Within HSE06, Cd on Ga's site in zinc-blende GaP (F-43m) is found to have a distance from the Cd atom to its nearest neighbour, P (charge 0) of 2.45 Å, a displacement of the Cd atom from the lattice site (charge 0) of 0.04 Å, a distance from the Cd atom to its nearest neighbour, P (charge -1) of 2.46 Å and a displacement of the Cd atom from the lattice site (charge -1) of 0.03 Å.